DFT results

| Compound | Symmetry | Functional | Result |
|---|---|---|---|
| P2NCl7 | No. 148 | r2SCAN+D4 | volume 25.9 Å³ per atom |
| L-SbOF | Pnma | r2SCAN+rVV10 | calculated band gap 3.53 eV |
| GaFeNb | No. 189 | DFT-r2SCAN | formation energy -0.23 eV per atom |
| MgSiF6 | No. 87 | G0W0 with the Bethe-Salpeter equation (from r2SCAN) | calculated optical gap by G0W0 and the Bethe-Salpeter equation 11.49 eV; energy of the lowest direct exciton by G0W0 and the Bethe-Salpeter equation 11.49 eV; calculated binding energy of the exciton that the optical gap counts 1.89 eV |